First-principles data

| Formula | Method | Remark | Result |
|---|---|---|---|
| the gas-phase ligand exchange ScCl3 + Si(CH3)3(N(CH3)2) → Sc(N(CH3)2)Cl2 + SiCl(CH3)3 | transition-state theory with Eckart tunneling on ωB97M-V//ωB97X-D3(BJ) | not checked against measurements; overstated, as the saddle lies below the reactants; the pair may be trapped as a complex | common logarithm of the high-pressure limiting rate coefficient in cm³ molecule⁻¹ s⁻¹ at 100 °C -17.7; common logarithm of the high-pressure limiting rate coefficient in cm³ molecule⁻¹ s⁻¹ at 200 °C -17.4; common logarithm of the high-pressure limiting rate coefficient in cm³ molecule⁻¹ s⁻¹ at 300 °C -17.2; common logarithm of the high-pressure limiting rate coefficient in cm³ molecule⁻¹ s⁻¹ at 400 °C -17.0 |
| protonolysis reaction PtClI(CO)₂(g) + HI(g) → PtI₂(CO)₂(g) + HCl(g) | transition-state theory with Eckart tunneling on ωB97M-V//ωB97X-D3(BJ) | this method missed its lab check on rates | common logarithm of the high-pressure limiting rate coefficient in cm³ molecule⁻¹ s⁻¹ at 100 °C -20.4; common logarithm of the high-pressure limiting rate coefficient in cm³ molecule⁻¹ s⁻¹ at 200 °C -19.0; common logarithm of the high-pressure limiting rate coefficient in cm³ molecule⁻¹ s⁻¹ at 300 °C -18.1; common logarithm of the high-pressure limiting rate coefficient in cm³ molecule⁻¹ s⁻¹ at 400 °C -17.4 |
| the gas-phase abstraction Ru(CH3)Cp(CO)2 + NH2 → Ru(CH2)Cp(CO)2 + NH3 | transition-state theory with Eckart tunneling on PW6B95-D3(BJ)//ωB97X-D3(BJ) | not checked against measurements | common logarithm of the high-pressure limiting rate coefficient in cm³ molecule⁻¹ s⁻¹ at 100 °C -14.4; common logarithm of the high-pressure limiting rate coefficient in cm³ molecule⁻¹ s⁻¹ at 200 °C -14.2; common logarithm of the high-pressure limiting rate coefficient in cm³ molecule⁻¹ s⁻¹ at 300 °C -14.0; common logarithm of the high-pressure limiting rate coefficient in cm³ molecule⁻¹ s⁻¹ at 400 °C -13.9 |
| gas-phase protolysis of the Ta–Cp bond in TaCp(CO)4 by PH₃, giving Ta(PH₂)(CO)₄ + CpH | transition-state theory with Eckart tunneling on ωB97M-V//ωB97X-D3(BJ) | this method missed its lab check on rates | common logarithm of the high-pressure limiting rate coefficient in cm³ molecule⁻¹ s⁻¹ at 100 °C -45.1; common logarithm of the high-pressure limiting rate coefficient in cm³ molecule⁻¹ s⁻¹ at 200 °C -38.5; common logarithm of the high-pressure limiting rate coefficient in cm³ molecule⁻¹ s⁻¹ at 300 °C -34.1; common logarithm of the high-pressure limiting rate coefficient in cm³ molecule⁻¹ s⁻¹ at 400 °C -30.9 |
| TaF₅ + GeH₃ → TaF₄ + GeH₃F (abstraction, gas phase) | transition-state theory with Eckart tunneling on PBE0-D3(BJ)//ωB97X-D3(BJ) | not checked against measurements; strong spin-orbit coupling is left out | common logarithm of the high-pressure limiting rate coefficient in cm³ molecule⁻¹ s⁻¹ at 100 °C -18.8; common logarithm of the high-pressure limiting rate coefficient in cm³ molecule⁻¹ s⁻¹ at 200 °C -17.7; common logarithm of the high-pressure limiting rate coefficient in cm³ molecule⁻¹ s⁻¹ at 300 °C -16.9; common logarithm of the high-pressure limiting rate coefficient in cm³ molecule⁻¹ s⁻¹ at 400 °C -16.3 |
| gas-phase reaction between CrO₂Cl₂ and NH₃ yielding the addition product Cr(NH₂O)(OH)Cl₂ | transition-state theory with Eckart tunneling on PBE0-D3(BJ)//ωB97X-D3(BJ) | not checked against measurements; spin-contaminated; part of the path wasn't followed, so the barrier may be higher; one step's saddle wasn't found in DFT; needs a change of spin, so may be far slower; may be far slower at low pressure | log10 of the high-pressure-limit rate constant (cm³ molecule⁻¹ s⁻¹) for the singlet pathway at 100 °C -23.4; log10 of the high-pressure-limit rate constant (cm³ molecule⁻¹ s⁻¹) for the singlet pathway at 200 °C -21.3; log10 of the high-pressure-limit rate constant (cm³ molecule⁻¹ s⁻¹) for the singlet pathway at 300 °C -19.8; log10 of the high-pressure-limit rate constant (cm³ molecule⁻¹ s⁻¹) for the singlet pathway at 400 °C -18.7 |
| protonolysis reaction Sn(CH₃)₃I(g) + HI(g) → Sn(CH₃)₂I₂(g) + CH₄(g) | transition-state theory with Eckart tunneling on PBE0-D3(BJ)//ωB97X-D3(BJ) | the same calculation in ωB97M-V missed its lab check on rates | common logarithm of the high-pressure limiting rate coefficient in cm³ molecule⁻¹ s⁻¹ at 100 °C -22.9; common logarithm of the high-pressure limiting rate coefficient in cm³ molecule⁻¹ s⁻¹ at 200 °C -21.0; common logarithm of the high-pressure limiting rate coefficient in cm³ molecule⁻¹ s⁻¹ at 300 °C -19.7; common logarithm of the high-pressure limiting rate coefficient in cm³ molecule⁻¹ s⁻¹ at 400 °C -18.8 |
| protonolysis reaction SiHCl₂OCH₃(g) + CH₃OH(g) → SiCl₂(OCH₃)₂(g) + H₂(g) | transition-state theory with Eckart tunneling on PBE0-D3(BJ)//ωB97X-D3(BJ) | the same calculation in ωB97M-V missed its lab check on rates | common logarithm of the high-pressure limiting rate coefficient in cm³ molecule⁻¹ s⁻¹ at 100 °C -29.8; common logarithm of the high-pressure limiting rate coefficient in cm³ molecule⁻¹ s⁻¹ at 200 °C -26.8; common logarithm of the high-pressure limiting rate coefficient in cm³ molecule⁻¹ s⁻¹ at 300 °C -24.7; common logarithm of the high-pressure limiting rate coefficient in cm³ molecule⁻¹ s⁻¹ at 400 °C -23.2 |
| bimolecular gas-phase exchange MoH₃Cl₂ + SiH₄ → MoH₄Cl + SiH₃Cl | transition-state theory with Eckart tunneling on ωB97M-V//ωB97X-D3(BJ) | not checked against measurements; a lower saddle may exist | common logarithm of the high-pressure limiting rate coefficient in cm³ molecule⁻¹ s⁻¹ at 100 °C -22.4; common logarithm of the high-pressure limiting rate coefficient in cm³ molecule⁻¹ s⁻¹ at 200 °C -20.5; common logarithm of the high-pressure limiting rate coefficient in cm³ molecule⁻¹ s⁻¹ at 300 °C -19.2; common logarithm of the high-pressure limiting rate coefficient in cm³ molecule⁻¹ s⁻¹ at 400 °C -18.2 |
| bimolecular gas-phase exchange VOCl₃ + SiH(CH₃)₃ → VH(O)Cl₂ + SiCl(CH₃)₃ | transition-state theory with Eckart tunneling on CCSD(T)//ωB97X-D3(BJ) | not checked against measurements; its basis overbinds saddles with such heavy atoms, so the barrier is probably too low | common logarithm of the high-pressure limiting rate coefficient in cm³ molecule⁻¹ s⁻¹ at 100 °C -25.5; common logarithm of the high-pressure limiting rate coefficient in cm³ molecule⁻¹ s⁻¹ at 200 °C -23.3; common logarithm of the high-pressure limiting rate coefficient in cm³ molecule⁻¹ s⁻¹ at 300 °C -21.8; common logarithm of the high-pressure limiting rate coefficient in cm³ molecule⁻¹ s⁻¹ at 400 °C -20.7 |
| the gas-phase ligand exchange GeCl2(CH3)2 + Al(CH3)3 → GeCl(CH3)3 + Al(CH3)2Cl | transition-state theory with Eckart tunneling on PW6B95-D3(BJ)//ωB97X-D3(BJ) | not checked against measurements | common logarithm of the high-pressure limiting rate coefficient in cm³ molecule⁻¹ s⁻¹ at 100 °C -23.4; common logarithm of the high-pressure limiting rate coefficient in cm³ molecule⁻¹ s⁻¹ at 200 °C -21.7; common logarithm of the high-pressure limiting rate coefficient in cm³ molecule⁻¹ s⁻¹ at 300 °C -20.6; common logarithm of the high-pressure limiting rate coefficient in cm³ molecule⁻¹ s⁻¹ at 400 °C -19.8 |
| bimolecular gas-phase exchange WHF₅ + AlH₃ → WH₂F₄ + AlH₂F | transition-state theory with Eckart tunneling on CCSD(T)//ωB97X-D3(BJ) | not checked against measurements; in ωB97M-V at 300 °C it's limited by collisions, so only an upper bound; one step's saddle wasn't found in DFT; overstated, as the saddle lies below the reactants; the pair may be trapped as a complex; its basis overbinds saddles with such heavy atoms, so the barrier is probably too low | common logarithm of the high-pressure limiting rate coefficient in cm³ molecule⁻¹ s⁻¹ at 100 °C -9.4; common logarithm of the high-pressure limiting rate coefficient in cm³ molecule⁻¹ s⁻¹ at 200 °C -9.3; common logarithm of the high-pressure limiting rate coefficient in cm³ molecule⁻¹ s⁻¹ at 300 °C -9.3; common logarithm of the high-pressure limiting rate coefficient in cm³ molecule⁻¹ s⁻¹ at 400 °C -9.2 |